Computed values

Formula, Case, Theory, Remark, Calculated electronic band gap (counting any defect levels) [eV]
rock salt Al0.75Sc0.25N with Zn on 6.25% of the cation sites and compensating vacancies on 2.08% of the N sites, "stress-free, one quasi-random Al33Sc12Zn3N47 cell", PBEsol, the same calculation in HSE06 missed its lab check, 0.74